* EtOH adsorbed on bare Ge(100), with buckled dimers (p(2×2)), coverage 0.78 per nm², intact: r2SCAN+rVV10 shortest adsorbate–surface O–Ge distance 2.12 angstrom, largest C-O bond length change upon adsorption 0.039 angstrom, largest O-H bond length change upon adsorption 0.010 angstrom